Simulation summary

- RuO<sub>4</sub> in C2/c, monoclinic: r2SCAN+D3(BJ) (remark: doubtful) hole conductivity effective mass (directional harmonic mean) 4.444 m0
- Rb<sub>3</sub>NbO<sub>8</sub> in I-42m, tetragonal, in the K<sub>3</sub>NbO<sub>8</sub> lattice: DFT (PBEsol) (remark: doubtful) hole conductivity effective mass (directional harmonic mean) 3.175 m0
- InGaAsCl in R3m, rhombohedral: optB88-vdW hole conductivity effective mass (directional harmonic mean) 0.324 m0
- KNaCl<sub>2</sub> in P-3m1, trigonal, +1.5% biaxial strain in (0001), no Poisson relaxation: DFT (PBE) hole conductivity effective mass (directional harmonic mean) 1.614 m0, strain energy 1.192 meV per atom, mean in-plane stress (negative in compression) 0.641 GPa
- BN, two-dimensional crystal: DFT (PBE) hole conductivity effective mass (directional harmonic mean) 0.646 m0
- Y3Sc2GaN6 in P3m1, +1.6% biaxial strain in the (11-20) plane: DFT (PBEsol) (remark: doubtful: the gap is so narrow that the bands may be inverted) hole conductivity effective mass (directional harmonic mean) 0.655 m0
- CdSnSi<sub>2</sub>O<sub>7</sub> in C2, monoclinic: DFT (PBEsol) hole conductivity effective mass (directional harmonic mean) 1.786 m0
- Ge<sub>5</sub>SiN<sub>8</sub> in R-3m, rhombohedral, uniaxial [1-100] strain of -2.4%: DFT (PBEsol) (remark: doubtful) hole conductivity effective mass (directional harmonic mean) 0.768 m0
- K<sub>4</sub>ZnP<sub>2</sub> in C222<sub>1</sub>, orthorhombic: DFT (PBEsol) (remark: doubtful) hole conductivity effective mass (directional harmonic mean) 4.935 m0
- Ba2SnTiO6 in P4mm, +1.5% shear strain between [001] and [100]: DFT (PBEsol) (remark: doubtful) hole conductivity effective mass (directional harmonic mean) 1.109 m0
- Ga<sub>5</sub>InN<sub>6</sub> in P3m1, trigonal, +1% biaxial strain in (0001), no Poisson relaxation: DFT (PBE) hole conductivity effective mass (directional harmonic mean) 0.466 m0, strain energy 2.882 meV per atom, mean in-plane stress (negative in compression) 3.679 GPa
- PbGeSSe in Pmn2<sub>1</sub>, orthorhombic, +4.5% shear deformation between [001] and [100]: DFT (PBEsol) hole conductivity effective mass (directional harmonic mean) 0.491 m0, strain energy 7.892 meV per atom, tangential stress 2.428 GPa
- Sr2H3I in P-3m1: DFT-LDA hole conductivity effective mass (directional harmonic mean) 0.265 m0
- Na4Br3Cl in Pm-3m, on the lattice of Ag4Br3Cl: DFT (PBE) hole conductivity effective mass (directional harmonic mean) 1.014 m0
- Pb<sub>2</sub>HfTiO<sub>6</sub> in P4/mmm, tetragonal: DFT (PBEsol) hole conductivity effective mass (directional harmonic mean) 0.430 m0
- Re<sub>2</sub>O<sub>4</sub>Cl<sub>5</sub> in P1, triclinic: r2SCAN+rVV10 (remark: doubtful) hole conductivity effective mass (directional harmonic mean) 5.496 m0
- ReVS4, 2D sheet: DFT-LDA hole conductivity effective mass (directional harmonic mean) 0.844 m0
- rock-salt SrTe in Fm-3m, +1.6% biaxial strain in the (001) plane: PBEsol+SOC hole conductivity effective mass (directional harmonic mean) 0.296 m0
- BaPbTi<sub>2</sub>O<sub>6</sub> in P4/mmm, tetragonal, in the BaPbSn<sub>2</sub>O<sub>6</sub> lattice: r2SCAN+rVV10 (remark: doubtful) hole conductivity effective mass (directional harmonic mean) 1.573 m0
- InGaAl2N4 in P-6m2, P = 4 GPa: r2SCAN+D3(BJ)-ATM+SOC hole conductivity effective mass (directional harmonic mean) 0.597 m0
- Sc2GeSb2Se7 in P-3m1, +1.5% biaxial strain in the (0001) plane, other dimensions held: rev-vdW-DF2 (remark: doubtful) hole conductivity effective mass (directional harmonic mean) 0.806 m0
- KAgSnF6 in F-43m: PBE+D3(BJ) (remark: doubtful) hole conductivity effective mass (directional harmonic mean) 2.298 m0
- Hf<sub>3</sub>ZrO<sub>8</sub> in P1, triclinic, (001)-plane biaxial strain: -1.5%: SCAN hole conductivity effective mass (directional harmonic mean) 2.142 m0
- InBN<sub>2</sub> in P3m1, trigonal: DFT (PBEsol) hole conductivity effective mass (directional harmonic mean) 0.342 m0
- TiSi<sub>2</sub>O<sub>6</sub> in C222, orthorhombic, (100)-plane biaxial strain: +2.4%: GLLB-SC (remark: doubtful) hole conductivity effective mass (directional harmonic mean) 2.728 m0
- ZrSn3C4 in P-43m, +1.5% uniaxial strain along [001]: DFT-LDA (remark: doubtful) hole conductivity effective mass (directional harmonic mean) 0.701 m0
- AgPO<sub>3</sub> in Fd-3m, cubic: r2SCAN meta-GGA (remark: doubtful) hole conductivity effective mass (directional harmonic mean) 1.656 m0
- MgZnO<sub>2</sub> in P3m1, trigonal, (0001)-plane biaxial strain: +0.5%: DFT (PBE) hole conductivity effective mass (directional harmonic mean) 0.849 m0, strain energy 0.335 meV per atom, mean in-plane stress (negative in compression) 0.982 GPa
- HfZrS4 in P2/m, -1% biaxial strain in the (100) plane: r2SCAN+rVV10 hole conductivity effective mass (directional harmonic mean) 0.631 m0
- VCoSi in F-43m, cubic: DFT (PBEsol) hole conductivity effective mass (directional harmonic mean) 0.668 m0
- Y<sub>2</sub>GaN<sub>3</sub> in P3m1, trigonal, in the In<sub>2</sub>GaN<sub>3</sub> lattice: DFT (PBEsol) hole conductivity effective mass (directional harmonic mean) 2.252 m0
- Ge<sub>3</sub>SiO<sub>8</sub> in Immm, orthorhombic: DFT-LDA hole conductivity effective mass (directional harmonic mean) 1.240 m0